Formula, Space group, Case, Method, Remark, Result
monoclinic diboron trisulfide (B₂S₃), "P2₁/c, No. 14", "(100) surface plane, B termination above 2 S and B, from the bulk band edges", HSE06, -, ionization potential 6.95 eV
cubic Cu₂ZnO₄, "Fd-3m, No. 227", "(111) surface plane, Zn termination above 3 O, from the bulk band edges", HSE06, -, ionization potential 8.58 eV
tetragonal Ba₂MnTaO₆, "I4/mmm, No. 139", "(110) surface plane, MnTaO₄ termination above Ba₂O₂, from the bulk band edges", r²SCAN+U, -, conduction band minimum below the vacuum level 4.44 eV
monoclinic CuMg₂V₂O₈, "P2₁/c, No. 14", "(101) surface plane, O (out of CuO₂) termination above MgO, half a plane of O, V, O, CuO (out of CuO₂), O, V, MgO and 2 O", r2SCAN, -, specific surface energy 0.82 J/m^2
monoclinic InGa₂Te₃, "C2/m, No. 12", "O_Te, on the 4i (0.47, 0, 0.68) site", r²SCAN+rVV10 with HSE06 band edges, further charges may be stable, trap level E_t − E_v (0/2-) 1.40 eV; trap depth E_c − E_t (0/2-) 0.22 eV
Sc3Ge7, Cmmm, "(110) surface, ending in half a plane of Ge over Ge and Sc", r2SCAN, -, azimuthally averaged tensile surface stress 1.6 N/m
Ru₀.₇₅Ti₀.₂₅O₂, "P4₂/mnm, No. 136", random mixed crystal, r2SCAN, -, mean Ru–O NN distance 1.98 angstrom; mean Ti–O NN distance 1.96 angstrom
orthorhombic InGaS₃, "Cmc2₁, No. 36", "S_In, in the growth regime where the defect forms most readily", r²SCAN+rVV10 with HSE06 band edges, -, ΔH_f (E_F = E_VBM + E_g/2) 1.62 eV